First-principles data

- Mg2GeSiN4 (I-4): RPA@r2SCAN formation enthalpy -1.0 eV per atom
- In2GaAlSb4 (No. 8): PET-OMAD-S (machine-learned potential) shear modulus (VRH average) 24.04 GPa, E_Hill 61.26 GPa, ν (Hill average) 0.274, Vickers hardness (empirical model) 3.630 GPa, polycrystalline longitudinal sound velocity 3.807 km/s, shear sound speed (polycrystalline) 2.123 km/s
- IrSnSe (No. 14): HSE06 computed Eg 1.0 eV
- HfCr2 (Fd-3m): optB88-vdW density of states within about 0.4 eV of the Fermi energy 0.772 states/eV per atom